Calculated properties

At the RPBE//rev-vdW-DF2 level, the reaction Mo(N(CH3)2)* + O* → Mo(CH3NCH2)* + OH* on Mo(111) shows an activation energy relative to the separately adsorbed reactants of 1.04 eV. At the RPBE//rev-vdW-DF2 level, the reaction Ru(C2H5)Cp(CO)2* + H* → RuCp(CO)2* + C2H6* on Ru(10-15) (remark: a much lower path may exist) shows an activation energy relative to the separately adsorbed reactants of 1.09 eV.